DFT results

Q: What does r²SCAN give for the (10-10) surface plane of Cr4Mo3V2 (P-3m1) (7.3 Å thick film)?
A: The surface energy is 3.42 J/m2.

Q: What does GGA-PBEsol give for the (10-11) surface plane of Cu2SrSe2 (P-3m1) (9.5 Å thick film)?
A: The surface energy is 0.25 J/m2.

Q: What does r²SCAN give for the (0001) surface plane of Cu2Ni (P-3m1) (18.4 Å thick film)?
A: The surface energy is 1.66 J/m2.

Q: What does GGA-PBEsol give for the (010) surface plane of NiCr2B2 (Immm) (10.8 Å thick film)?
A: The surface energy is 3.68 J/m2.

Task: estimate the HSE result for the (100) surface plane of TlKS (P2_1/m) (16.7 Å thick film).
Answer: surface energy 0.15 J/m2

Q: What does HSE give for the (100) surface of YMnSiN (P4/nmm) (7.2 Å film) (remark: doubtful: it includes the strain energy of another functional's geometry)?
A: The surface energy is 1.47 J/m2.

Task: estimate the rev-vdW-DF2 result for the (100) surface plane of InAg3Ca (I4mm) (4.1 Å thick film) (remark: doubtful: it includes the strain energy of another functional's geometry).
Answer: surface energy 0.80 J/m2

Q: What does optB88-vdW give for the (100) surface plane of InPt2Ca2 (C2/c) (14.5 Å thick film) (remark: doubtful: it includes the strain energy of another functional's geometry)?
A: The surface energy is 1.13 J/m2.